Simulation summary

MgS (P42/mnm) by HSE06 => theoretical band gap 4.51 eV
Zr3RuLiZn (I4/mmm) by r2SCAN+SOC => theoretical band gap 0.00 eV
V2Co (I4/mcm) by HSEsol => theoretical band gap 0.00 eV
SrNi2Si2N (I4/mmm), (100) surface, 3.8 Å film by PBEsol+DMFT => theoretical band gap 0.00 eV